Computed values

La7In in Fm-3m, #225 | PBEsol | D(E) averaged from about 0.2 eV below to about 0.2 eV above EF: 1.272 states/eV per atom | arithmetic mean of the Voigt and Reuss shear moduli: 20.64 GPa | Hill Young's modulus EH: 51.71 GPa | C11: 49.28 GPa | C12: 27.63 GPa | C44: 31.75 GPa
CMo2 in P-3m1 | OFR2 | atomic volume: 12.4 A^3/atom